{"compound": "1T-SiTe2", "method": "optB86b-vdW", "net magnetization [μ_B/atom]": 0.00}